crystal, symmetry, system, functional, result
SrCdCu2As2, "P-3m1, no. 164", -, DFT (r2SCAN), lowest optical-branch frequency at the BZ center (negative for an imaginary mode) 65.48 cm^-1
BeCN2, "I-4m2, no. 119", "+2% [001] uniaxial strain, lateral dimensions fixed", PET-OMat-S (machine-learned potential), E(ε) − E(0) 5.166 meV per atom; tension-positive uniaxial stress 8.626 GPa